{"formula": "triclinic ReSb4", "sg": "P-1", "case": "(010) slab, 6.5 Å thin film", "xc": "optB88-vdW", "remark": "doubtful: it includes the strain energy of another functional's geometry", "γ_surf [J/m^2]": 0.47}